Cd2Zn2TeSe3 (space group C2); r²SCAN+rVV10; shear modulus: 20 GPa; Young's modulus: 54.2 GPa
LiNi2Rh (space group Cmmm); r2SCAN meta-GGA; shear modulus: 78 GPa; Young's modulus: 202 GPa